MgCdSe2 (P63mc), (10-10) surface, 11.2 Å film by GGA-PBE => surface energy σ 0.41 J m-2
GaAl2N3 (P3m1), C_N (next to 4 Al), on 1 of 12 sublattice sites by GGA-PBEsol (remark: doubtful: the moment doesn't fit the electron count, so bands are partly filled on this k-mesh) => total spin magnetic moment of the cell 0.765 μ_B, maximum local spin moment 0.264 μ_B
MgZn2Cd3O6 (Cm) by AM05+U => electron effective mass m* 0.14 m_0
GeSi2N4 (Cc) by HSE06@PBE => computed E_g 4.96 eV